* cyclic adsorbate cyclo[C(CH2CH3)CHCH(O)CHCHCH] on a Mo(111) slab: rev-vdW-DF2 smallest bond length between C of the adsorbate and Mo of the surface 2.18 angstrom, smallest bond length between O of the adsorbate and Mo of the surface 2.12 angstrom, largest C-C bond length inside the adsorbate 1.54 angstrom, adsorbate C–O bond length 1.46 angstrom